Computed values

## TiRh (space group P-6m2), (11-20) surface, 8.6 Å film
PBE results
average DOS within approximately ±0.2 eV of the Fermi level: 1.417 states/eV per atom

## NiSi (space group Pmmn), (010) surface, 8.2 Å film
r2SCAN results
average DOS within approximately ±0.2 eV of the Fermi level: 0.268 states/eV per atom

## Ta, film with its surfaces parallel to the (001) planes, approx. thickness 13 Å, In instead of the outermost Ta
LDA (VWN) results
average DOS within approximately ±0.2 eV of the Fermi level: 0.754 states/eV per atom

## PbSe₂Ta(11-20) surface (space group P-6m2, hexagonal), 8.5 Å thick film
PW91 results
remark: doubtful
average DOS within approximately ±0.2 eV of the Fermi level: 0.458 states/eV per atom

## rutile O₂V
BLYP results
remark: doubtful
average DOS within approximately ±0.2 eV of the Fermi level: 0.868 states/eV per atom

## Co₂Fe₂Mn (space group Imm2, orthorhombic)
LDA results
remark: doubtful
average DOS within approximately ±0.2 eV of the Fermi level: 1.643 states/eV per atom
electron spin polarization in an energy window around E_F: 2.00 %
maximum site-projected spin moment: 1.448 μB

## PTa (space group P-6m2, hexagonal)
WC results
average DOS within approximately ±0.2 eV of the Fermi level: 0.147 states/eV per atom

## Cu₂Th (space group P6/mmm, hexagonal)
r2SCAN results
average DOS within approximately ±0.2 eV of the Fermi level: 0.663 states/eV per atom
Fermi-surface average of v_F: 4.297 10⁵ m/s

## B2 CoAl (space group Pm-3m), (110) surface, 7.9 Å film
r2SCAN results
average DOS within approximately ±0.2 eV of the Fermi level: 0.577 states/eV per atom

## Ga (space group Cmce), (001) surface, 13.4 Å film
RPBE results
remark: doubtful
average DOS within approximately ±0.2 eV of the Fermi level: 0.214 states/eV per atom

## CaNSr (space group P2/m, monoclinic)
r2SCAN results
average DOS within approximately ±0.2 eV of the Fermi level: 0.281 states/eV per atom

## rock-salt InN(001) surface (space group Fm-3m, cubic), 4.7 Å thick film
r2SCAN results
average DOS within approximately ±0.2 eV of the Fermi level: 0.114 states/eV per atom

## NiRu, film with its surfaces parallel to the (110) planes, approximately 9 Å thick, {100} in cubic notation, with tungsten replacing the outermost ruthenium
PW91 results
average DOS within approximately ±0.2 eV of the Fermi level: 1.298 states/eV per atom

## HfW(100) surface (space group Cmmm, orthorhombic), 11.7 Å thick film
r2SCAN results
average DOS within approximately ±0.2 eV of the Fermi level: 1.136 states/eV per atom

## MoW₂(010) surface (space group Cmmm, orthorhombic), 9.5 Å thick film
PBE results
remark: doubtful
average DOS within approximately ±0.2 eV of the Fermi level: 1.003 states/eV per atom

## HfPtS₂Te₂ (space group Pm, monoclinic)
PBEsol results
average DOS within approximately ±0.2 eV of the Fermi level: 0.185 states/eV per atom

## HfSe₄Sn (space group C2/m, monoclinic), 2D form, 1-layer slab
optB86b-vdW results
average DOS within approximately ±0.2 eV of the Fermi level: 0.198 states/eV per atom

## Al3Sn (space group I4/mmm), (100) surface, 6.4 Å film
r2SCAN results
average DOS within approximately ±0.2 eV of the Fermi level: 0.396 states/eV per atom

## AgAuCu₂Sn₂(100) surface (space group I4mm, tetragonal), 6.3 Å thick film
PBE+D3 results
remark: doubtful
average DOS within approximately ±0.2 eV of the Fermi level: 0.401 states/eV per atom

## Ni2In3 (space group P-3m1), (0001) surface, 5.4 Å film
PBE results
average DOS within approximately ±0.2 eV of the Fermi level: 0.713 states/eV per atom

## FeSi-type AlPt(001) surface, 4.9 Å thick film
r2SCAN results
average DOS within approximately ±0.2 eV of the Fermi level: 0.500 states/eV per atom

## Mo₂W (space group Fmmm, orthorhombic)
optB88-vdW results
average DOS within approximately ±0.2 eV of the Fermi level: 0.586 states/eV per atom
Fermi-surface average of v_F: 7.417 10⁵ m/s

## GdO (space group F-43m, cubic)
PBE results
remark: not the ground state; doubtful
average DOS within approximately ±0.2 eV of the Fermi level: 1.084 states/eV per atom
electron spin polarization in an energy window around E_F: -15.84 %

## C₃Ta₂V(010) surface (space group Immm, orthorhombic), 4.4 Å thick film
optB88-vdW results
average DOS within approximately ±0.2 eV of the Fermi level: 0.456 states/eV per atom